First-principles data

Task: estimate the PET-OMat-S (machine-learned potential) result for Fe2MnPt5 in I4/mmm (remark: not the ground state; without LO-TO splitting).
Answer: maximum zone-center phonon frequency (no LO-TO splitting) 223 1/cm

Q: What does vdW-DF-cx give for Ag2Al3AuZr3 in P-62m (in the Zr3Rh2AuAl3 lattice)?
A: The near-Fermi-level density of states (DOS, window half-width ≈ 0.2 eV) is 0.564 states/eV per atom.

Task: estimate the DD-PBE0 result for ordered Mg0.25Hg0.25Zn0.25Cd0.25Te in Cm.
Answer: calculated E_g (direct) 1.280 eV

Task: estimate the hybrid DFT (HSE06) result for AsCaNaO4 in I-4.
Answer: calculated E_g (direct) 5.429 eV

Task: estimate the r²SCAN+SOC result for Al4AsBSb4 in R3m.
Answer: near-Fermi-level density of states (DOS, window half-width ≈ 0.2 eV) 0.051 states/eV per atom

Q: What does hybrid DFT (HSE06) give for B3InP2Sb2 in P-4m2?
A: The E_f is 0.2 eV atom⁻¹.

Q: What does PET-OMat-S (machine-learned potential) give for PdSrTe in F-43m (in the CaPdTe lattice)?
A: The lowest ω_opt(Γ) (< 0 if imaginary) is 101.5 1/cm.

Task: estimate the DFT (r2SCAN) result for Sc2C in P-3m1 (-1% biaxial strain in the (0001) plane).
Answer: a-axis lattice constant 3.290 Å, cell parameter along the c axis 5.671 Å, D_calc 3.184 g/cm3, mean distance to the closest neighbouring atom 2.267 Å, shortest C–neighbor distance in the first coordination shell 2.267 Å and d_max from C to its first coordination shell 2.267 Å

Q: What does DFT (PBEsol) give for ordered Mg0.5Zn0.5Se0.75Te0.25 in Cm?
A: The calculated E_g (direct) is 0.764 eV.

Task: estimate the r²SCAN+SOC result for Ta2VC3 in P4/nmm.
Answer: calculated band gap 0.0 eV

Task: estimate the DFT (PBEsol) result for Ag3As2Cs3 in R-3m.
Answer: static dielectric constant κ 13

Q: What does DFT (PBEsol) give for La4Pd2Zn2BC in I4/mmm?
A: The volume is 22 Å³ per atom.